HSE06-D3(BJ)//r2SCAN+rVV10 with a ωB97M-V cluster correction predicts that the etch step (*O)2TiF2 + HF(g) → (*O)TiF3 + *OH (HF breaking the Ti-O back bond; once the site has reacted with 1 HF; Ti in place of the reacting Si atom; the site also has a dative bond to *OH) on α-cristobalite SiO2(101) slab terminated by 4.9 single Si–OH groups per nm² of surface (1.63 nm² cell) (remark: not checked against measurements) has an E_ads of the reactant (negative if bound) of -0.67 eV and a product energy relative to the separated reactants of -0.38 eV.